Within r²SCAN, MgPb7S8 [C2/m] is found to have an energy of formation of -0.77 eV/atom.
Within mBEEF, CdPbO3 [R-3] (remark: doubtful: it includes the strain energy of another functional's geometry) is found to have an energy of formation of -1.11 eV/atom.
Within DFT-LDA, monoclinic Na$_{2}$YScSe$_{4}$ [P2/m, monoclinic] (remark: doubtful: it includes the strain energy of another functional's geometry) is found to have an energy of formation of -1.68 eV/atom.
trigonal IrNi$_{2}$Sb$_{6}$ [P$\bar{3}$1m, trigonal] was studied in r²SCAN, where its energy of formation equals -0.23 eV/atom.
tetragonal Ba$_{2}$La$_{4}$As$_{3}$N$_{2}$ [I4/mmm, tetragonal] was studied in r2SCAN+SOC (remark: doubtful: it includes the strain energy of another functional's geometry), where its energy of formation equals -1.48 eV/atom.
Within DFT-LDA, KH2NiPO5 [Pmn21] (remark: doubtful: it includes the strain energy of another functional's geometry) is found to have an energy of formation of -1.83 eV/atom.
monoclinic Ag$_{7}$InSn$_{2}$ [C2/m, monoclinic] was studied in HSE, where its energy of formation equals -0.01 eV/atom.
Within r²SCAN, tetragonal In$_{2}$Ga$_{2}$AlSb$_{5}$ [I$\bar{4}$m2, tetragonal] is found to have an energy of formation of -0.22 eV/atom.
tetragonal CaRuAsF [P4/nmm, tetragonal] was studied in r²SCAN, where its energy of formation equals -2.08 eV/atom.
tetragonal Co$_{5}$Si [P4/mmm, tetragonal] was studied in r²SCAN, where its energy of formation equals -0.13 eV/atom.
tetragonal KBH$_{4}$ was studied in HSE, where its energy of formation equals -0.42 eV/atom. When KBH4 (Fm-3m) is measured, the formation enthalpy is -227.4 kJ/mol (298 K).
triclinic Sr$_{2}$Ga$_{2}$TaNbO$_{10}$ [P$\bar{1}$, triclinic] was studied in GGA-PBEsol, where its energy of formation equals -2.74 eV/atom.